First-principles data

Na3NiH5 in Cmcm; DFT-r2SCAN; theoretical density: 2.29 g/cm³; energy above the convex hull of competing phases: 9 meV atom⁻¹; E_coh: 2.42 eV atom⁻¹
CaLu₂S₄ in Imma; DFT-r2SCAN; theoretical density: 5.12 g/cm³; energy above the convex hull of competing phases: 26 meV atom⁻¹; E_coh: 5.57 eV atom⁻¹; vs expt.: CaLu2S4 (orthorhombic, Pnma): density = 5.41 g/cm³
thorutite (ThTi₂O₆); DFT-r2SCAN; theoretical density: 6.07 g/cm³; energy above the convex hull of competing phases: 0 meV atom⁻¹; E_coh: 7.21 eV atom⁻¹; vs expt.: density = 6.08 g/cm³ (synthetic, solid-state reaction at 1610 C, X-ray diffraction)
PbCuI3 in P63mc; r2SCAN+rVV10; theoretical density: 6.12 g/cm³; energy above the convex hull of competing phases: 51 meV atom⁻¹; E_coh: 2.79 eV atom⁻¹
PbMnSbO6 in P312; r2SCAN+U; theoretical density: 7.06 g/cm³; energy above the convex hull of competing phases: 56 meV atom⁻¹; total density of states (TDOS) at EF: 0.26 per eV per atom
zincblende ZnPo; r2SCAN+rVV10; theoretical density: 7.33 g/cm³; energy above the convex hull of competing phases: -260 meV atom⁻¹; E_coh: 2.34 eV atom⁻¹; vs expt.: density = 7.2 g/cm³ (sphalerite)
NdRh3B in Pm-3m; DFT-r2SCAN; theoretical density: 10.18 g/cm³; energy above the convex hull of competing phases: -47 meV atom⁻¹; total density of states (TDOS) at EF: 0.55 per eV per atom
CsYHgSe₃ in Cmcm; r2SCAN+rVV10; theoretical density: 5.91 g/cm³; energy above the convex hull of competing phases: -12 meV atom⁻¹; E_coh: 3.79 eV atom⁻¹; vs expt.: density = 5.954 g/cm³ (orthorhombic, single crystal, 153 K, calculated from X-ray cell)
CdSb₂O₆ in P3̄1c; r2SCAN+rVV10; theoretical density: 7.13 g/cm³; energy above the convex hull of competing phases: 131 meV atom⁻¹; E_coh: 4.14 eV atom⁻¹
Ga2TiO5 in Cmcm; DFT-r2SCAN; theoretical density: 5.00 g/cm³; energy above the convex hull of competing phases: 43 meV atom⁻¹; E_coh: 5.58 eV atom⁻¹
BaCeAs₂ in R3̄m; r2SCAN+rVV10; theoretical density: 5.78 g/cm³; energy above the convex hull of competing phases: 26 meV atom⁻¹; E_coh: 4.66 eV atom⁻¹
TlYS2 in R-3m; r2SCAN+rVV10; theoretical density: 5.76 g/cm³; energy above the convex hull of competing phases: -38 meV atom⁻¹; E_coh: 4.95 eV atom⁻¹
CsIr2As2 in I4/mmm; DFT-r2SCAN; theoretical density: 9.19 g/cm³; E_coh: 4.70 eV atom⁻¹; total density of states (TDOS) at EF: 0.25 per eV per atom
Ni₃GaTe₂ in P6₃/mmc; DFT-r2SCAN; theoretical density: 7.41 g/cm³; energy above the convex hull of competing phases: -25 meV atom⁻¹; E_coh: 3.86 eV atom⁻¹; total density of states (TDOS) at EF: 0.61 per eV per atom
NaNi₃O₆ in Cm; r2SCAN+U; theoretical density: 4.26 g/cm³
LaNiIn in P-62m; DFT-r2SCAN; theoretical density: 7.74 g/cm³; energy above the convex hull of competing phases: 41 meV atom⁻¹; E_coh: 4.16 eV atom⁻¹; total density of states (TDOS) at EF: 0.94 per eV per atom
L21 Au₂MnAl; DFT-r2SCAN; theoretical density: 12.25 g/cm³; energy above the convex hull of competing phases: 16 meV atom⁻¹; E_coh: 3.78 eV atom⁻¹; total density of states (TDOS) at EF: 0.36 per eV per atom
Ba2CuScO4 in P4/mmm; DFT-r2SCAN; theoretical density: 5.47 g/cm³; energy above the convex hull of competing phases: -41 meV atom⁻¹; E_coh: 5.72 eV atom⁻¹
ScCo₆P₄ in P6̄m2; DFT-r2SCAN; theoretical density: 6.99 g/cm³; E_coh: 4.89 eV atom⁻¹; total density of states (TDOS) at EF: 0.07 per eV per atom
RbNbO₃ in P4mm; r2SCAN+rVV10; theoretical density: 5.54 g/cm³; energy above the convex hull of competing phases: -56 meV atom⁻¹; E_coh: 5.99 eV atom⁻¹
Th₂Rh₂Pb in P4/mbm; DFT-r2SCAN; theoretical density: 12.50 g/cm³; energy above the convex hull of competing phases: -29 meV atom⁻¹; E_coh: 5.99 eV atom⁻¹; total density of states (TDOS) at EF: 0.61 per eV per atom
Lu₅Ni₂Sb in I4/mcm; DFT-r2SCAN; theoretical density: 10.34 g/cm³; E_coh: 4.75 eV atom⁻¹; total density of states (TDOS) at EF: 0.75 per eV per atom
K2NiF4-type Cs₂CdCl₄; DFT-r2SCAN; theoretical density: 3.63 g/cm³; energy above the convex hull of competing phases: -6 meV atom⁻¹; E_coh: 3.04 eV atom⁻¹
LiMnO₄ in Cmcm; r2SCAN+rVV10; theoretical density: 3.04 g/cm³; energy above the convex hull of competing phases: 157 meV atom⁻¹; E_coh: 4.28 eV atom⁻¹
chalcopyrite AgInS₂; DFT-r2SCAN; theoretical density: 4.84 g/cm³; energy above the convex hull of competing phases: -31 meV atom⁻¹; E_coh: 3.37 eV atom⁻¹; vs expt.: density = 4.97 g/cm³ (chalcopyrite)
CrOBr in Pmmn; r2SCAN+rVV10; theoretical density: 4.73 g/cm³; energy above the convex hull of competing phases: 63 meV atom⁻¹; E_coh: 4.49 eV atom⁻¹
CaNiPtSi₂ in I4mm, NSP calculation; DFT-r2SCAN; theoretical density: 7.06 g/cm³; E_coh: 5.07 eV atom⁻¹; total density of states (TDOS) at EF: 0.40 per eV per atom
LiTi₂Ru₃Si₃ in Amm2; DFT-PBEsol; theoretical density: 6.70 g/cm³; total density of states (TDOS) at EF: 0.38 per eV per atom
CsAuF6 in P3m1; DFT-r2SCAN; theoretical density: 4.30 g/cm³; energy above the convex hull of competing phases: 21 meV atom⁻¹; E_coh: 2.83 eV atom⁻¹
BaIr2Sn2 in I4/mmm; DFT-r2SCAN; theoretical density: 10.49 g/cm³; energy above the convex hull of competing phases: 27 meV atom⁻¹; E_coh: 5.03 eV atom⁻¹; total density of states (TDOS) at EF: 0.27 per eV per atom
Dy2NiCu2Ge5 in P4mm; DFT-r2SCAN; theoretical density: 8.41 g/cm³; energy above the convex hull of competing phases: 121 meV atom⁻¹; total density of states (TDOS) at EF: 0.20 per eV per atom
Cu2Al4Te7 in C2; DFT-r2SCAN; theoretical density: 4.93 g/cm³; energy above the convex hull of competing phases: 1 meV atom⁻¹; E_coh: 3.40 eV atom⁻¹